Simulation summary

Sr7Sn3O2 [#65] was studied in r2SCAN, where its width of the hyperbolic range of photon energy equals 0.02 eV, its chroma C* equals 5, its lightness L* equals 67, its redness a* equals -2, its yellowness b* equals 5 and its least plasma energy over polarisations equals 1.29 eV. Within r2SCAN, LiSc2Cu [#216] is found to have a width of the hyperbolic range of photon energy of 0.00 eV, a chroma C* of 8, a lightness L* of 83, a redness a* of 6, a yellowness b* of 5 and a least plasma energy over polarisations of 1.71 eV. K4PdAu5 [#12] was studied in r2SCAN, where its width of the hyperbolic range of photon energy equals 0.15 eV, its chroma C* equals 6, its lightness L* equals 75, its redness a* equals -1, its yellowness b* equals 6 and its least plasma energy over polarisations equals 2.06 eV. Ti10O13N3 [#8] was studied in r2SCAN, where its width of the hyperbolic range of photon energy equals 0.34 eV, its chroma C* equals 8, its lightness L* equals 49, its redness a* equals 5, its yellowness b* equals 6 and its least plasma energy over polarisations equals 0.39 eV. GeSb4Te4 [#164] was studied in r2SCAN+D4, where its width of the hyperbolic range of photon energy equals 0.00 eV, its chroma C* equals 3, its lightness L* equals 88, its redness a* equals 1, its yellowness b* equals -3 and its share of sunlight that a flat surface absorbs equals 31 %. Within r2SCAN, Sc4SbSeI4 [#10] is found to have a width of the hyperbolic range of photon energy of 0.79 eV, a chroma C* of 16, a lightness L* of 48, a redness a* of 16, a yellowness b* of 2 and a least plasma energy over polarisations of 0.51 eV. ThGe [Fm-3m] was studied in r2SCAN, where its width of the hyperbolic range of photon energy equals 0.00 eV, its chroma C* equals 4, its lightness L* equals 70, its redness a* equals 1, its yellowness b* equals -3 and its least plasma energy over polarisations equals 1.70 eV. NiBeSi [#62] was studied in r2SCAN, where its width of the hyperbolic range of photon energy equals 0.00 eV, its chroma C* equals 6, its lightness L* equals 79, its redness a* equals -3, its yellowness b* equals 5 and its least plasma energy over polarisations equals 3.37 eV. Within r2SCAN, Mg7Si2B10 [#31] is found to have a width of the hyperbolic range of photon energy of 0.19 eV, a chroma C* of 8, a lightness L* of 74, a redness a* of 8, a yellowness b* of 1 and a least plasma energy over polarisations of 1.59 eV. Within r2SCAN, IrGe [#62] is found to have a width of the hyperbolic range of photon energy of 0.00 eV, a chroma C* of 1, a lightness L* of 73, a redness a* of 1, a yellowness b* of -1 and a least plasma energy over polarisations of 3.69 eV. Sb2Te [#164] was studied in r2SCAN+rVV10, where its width of the hyperbolic range of photon energy equals 0.00 eV, its chroma C* equals 2, its lightness L* equals 88, its redness a* equals 0.00, its yellowness b* equals -1 and its least plasma energy over polarisations equals 3.77 eV. Within r2SCAN, MgHg2 [#129] is found to have a width of the hyperbolic range of photon energy of 0.00 eV, a chroma C* of 1, a lightness L* of 92, a redness a* of 0.00, a yellowness b* of 1 and a least plasma energy over polarisations of 6.13 eV. Within r2SCAN, ScTaNb4S18 [#6] is found to have a width of the hyperbolic range of photon energy of 0.62 eV, a chroma C* of 5, a lightness L* of 61, a redness a* of 5, a yellowness b* of -1 and a least plasma energy over polarisations of 0.48 eV. AlZrTe [#129] was studied in r2SCAN+rVV10, where its width of the hyperbolic range of photon energy equals 0.00 eV, its chroma C* equals 2, its lightness L* equals 69, its redness a* equals -1, its yellowness b* equals -2 and its least plasma energy over polarisations equals 2.67 eV. Within r2SCAN, Sc4CN3 [#221] is found to have a width of the hyperbolic range of photon energy of 0.00 eV, a chroma C* of 2, a lightness L* of 56, a redness a* of -1, a yellowness b* of -1 and a least plasma energy over polarisations of 4.04 eV. Ta4CN3 [#221] was studied in r2SCAN, where its width of the hyperbolic range of photon energy equals 0.00 eV, its chroma C* equals 6, its lightness L* equals 96, its redness a* equals -2, its yellowness b* equals 5 and its least plasma energy over polarisations equals 9.65 eV. Within r2SCAN+D4, Y3N2 [#166] is found to have a width of the hyperbolic range of photon energy of 0.00 eV, a chroma C* of 15, a lightness L* of 58, a redness a* of 5, a yellowness b* of 14 and a least plasma energy over polarisations of 2.03 eV. Within r2SCAN, Mg5RhPb [#123] is found to have a width of the hyperbolic range of photon energy of 0.00 eV, a chroma C* of 3, a lightness L* of 84, a redness a* of -3, a yellowness b* of 1 and a least plasma energy over polarisations of 4.93 eV. Within r2SCAN+rVV10, MgHf3S6 [#141] is found to have a width of the hyperbolic range of photon energy of 0.00 eV, a chroma C* of 16, a lightness L* of 44, a redness a* of -1, a yellowness b* of -16 and a least plasma energy over polarisations of 2.37 eV. Within r2SCAN, Zr13Re2 [#87] is found to have a width of the hyperbolic range of photon energy of 0.00 eV, a chroma C* of 2, a lightness L* of 77, a redness a* of 2, a yellowness b* of 0.0 and a least plasma energy over polarisations of 2.28 eV. Within r2SCAN, Ca6LaPt3 [#186] is found to have a width of the hyperbolic range of photon energy of 0.00 eV, a chroma C* of 23, a lightness L* of 84, a redness a* of -8, a yellowness b* of 21 and a least plasma energy over polarisations of 1.75 eV. Within r2SCAN, rhombohedral perovskite LaCuO3 is found to have a width of the hyperbolic range of photon energy of 0.00 eV, a chroma C* of 16, a lightness L* of 69, a redness a* of 3, a yellowness b* of 16 and a least plasma energy over polarisations of 4.17 eV. Within r2SCAN+rVV10, VC [P63/mmc] is found to have a width of the hyperbolic range of photon energy of 0.00 eV, a chroma C* of 3, a lightness L* of 78, a redness a* of 1, a yellowness b* of 3 and a least plasma energy over polarisations of 3.19 eV. Within r2SCAN, Li2Cu5Zn5 [#156] is found to have a width of the hyperbolic range of photon energy of 0.00 eV, a chroma C* of 35, a lightness L* of 93, a redness a* of -6, a yellowness b* of 35 and a least plasma energy over polarisations of 7.65 eV. Within r2SCAN, SnV6O12 [R-3] is found to have a width of the hyperbolic range of photon energy of 0.00 eV, a chroma C* of 5, a lightness L* of 47, a redness a* of 0.00, a yellowness b* of -5 and a least plasma energy over polarisations of 0.56 eV. Cu7Ag [#225] was studied in r2SCAN, where its width of the hyperbolic range of photon energy equals 0.00 eV, its least plasma energy over polarisations equals 8.69 eV, its ratio of the second-greatest to the greatest of the three principal plasma energies equals 1 and its contrast of the reflectance between polarisations at 633 nm equals 0 points. TiW3N6 [P63/mcm] was studied in r2SCAN, where its width of the hyperbolic range of photon energy equals 0.00 eV, its chroma C* equals 6, its lightness L* equals 67, its redness a* equals -1, its yellowness b* equals -6 and its share of sunlight that a flat surface absorbs equals 63 %. Within r2SCAN, SrPd2Zn2 [#139] is found to have a width of the hyperbolic range of photon energy of 0.04 eV, a chroma C* of 8, a lightness L* of 81, a redness a* of 4, a yellowness b* of 7 and a least plasma energy over polarisations of 3.10 eV. YSiS [#157] was studied in r2SCAN, where its width of the hyperbolic range of photon energy equals 0.00 eV, its chroma C* equals 5, its lightness L* equals 56, its redness a* equals -1, its yellowness b* equals -4 and its least plasma energy over polarisations equals 0.35 eV. Within r2SCAN, MnFeAl2 [Pmmm] is found to have a width of the hyperbolic range of photon energy of 0.00 eV, a chroma C* of 2, a lightness L* of 75, a redness a* of 1, a yellowness b* of -1 and a least plasma energy over polarisations of 2.73 eV. BaTiSb [#129] was studied in r2SCAN, where its width of the hyperbolic range of photon energy equals 0.00 eV, its chroma C* equals 10, its lightness L* equals 65, its redness a* equals 4, its yellowness b* equals 9 and its share of sunlight that a flat surface absorbs equals 63 %. bismuth monotelluride (BiTe) [#225] was studied in r2SCAN+rVV10, where its width of the hyperbolic range of photon energy equals 0.00 eV, its chroma C* equals 7, its lightness L* equals 90, its redness a* equals 7, its yellowness b* equals 1 and its least plasma energy over polarisations equals 10.21 eV.